Calculated properties

compound; functional; d(F_ads–Hf_surf), shortest [Å]; d_max(F-Si) within the adsorbate [Å]
SiF4* on Si-terminated HfSi(210) (cell axes b < c < a); rev-vdW-DF2; 2.51; 1.60